Calculated properties

AM05 run on Ti2CrMo3N6 [P-31m] (remark: doubtful: it includes the strain energy of another functional's geometry) finished: mixing enthalpy with respect to P-3m1 CrMoN₂ and P-3m1 TiMoN₂ = -27.21 meV/atom
DFT (PBEsol) run on ordered Ge₀.₅Si₀.₅O₂ [#31], (1 0 0) surface plane, 7.0 Å film finished: CBM depth below vacuum = 5.90 eV
DFT (PBE) run on L12 Cu₃Au (remark: doubtful: it includes the strain energy of another functional's geometry) finished: ΔE_f = -0.03 eV per atom [measured: formation enthalpy = -26.8 kJ/mol (L12)]
DFT (PBE) run on ordered Ge₀.₄₃₇₅Si₀.₅₆₂₅ [#156], P atom occupying a Si lattice site (site 4 of 9), 1 in 27 (remark: doubtful) finished: net spin magnetic moment per cell = 0.412 μ_B, maximum local spin moment = 0.023 μ_B
HSE06@PBE run on ordered Ga₀.₂Al₀.₈As [#44], (1 0 0) surface plane, 4.1 Å film finished: theoretical minimum direct band gap = 2.555 eV
DFT (PBEsol) run on Ta2TiC3 [I4/mmm], neutral Ti vacancy, 30-atom cell finished: mean density of states in a window of roughly ±0.4 eV centred on E_F = 0.261 states/eV per atom
DFT (PBEsol) run on IrPtGeSi [#31], (1 0 0) surface plane, 7.2 Å film finished: mean density of states in a window of roughly ±0.2 eV centred on E_F = 0.483 states/eV per atom
hybrid DFT (HSE06) run on W2Te3S, sheet finished: theoretical E_gap = 1.48 eV
hybrid DFT (HSE06) run on ordered CrCl₁.₅Br₁.₅, two-dimensional (2D) nanosheet finished: magnetization M = 0.75 μB/atom
DFT (PBEsol) run on HfSiSe [Pmmn], neutral Se-on-Hf antisite, under -1% of biaxial strain in the (100) plane, 24-atom cell, from the pure elements finished: formation energy E_f = 4.19 eV
rVV10 run on Co2FeAl [P4/mmm], (110) surface, 8.1 Å film finished: mean density of states in a window of roughly ±0.2 eV centred on E_F = 0.626 states/eV per atom, electron spin polarization in an energy window around E_F = -29.28 %, maximum local spin moment = 2.809 μ_B
PET-OMat-S (machine-learned potential) run on CoCu [C2/m] finished: G_Hill = 62.63 GPa, VRH Young's modulus = 167.3 GPa, Poisson's ratio from the Hill-averaged bulk and shear moduli = 0.336, polycrystalline P-wave velocity = 5.315 km/s, polycrystalline shear wave velocity = 2.644 km/s, Debye temperature Θ_D from the average sound velocity = 393.1 K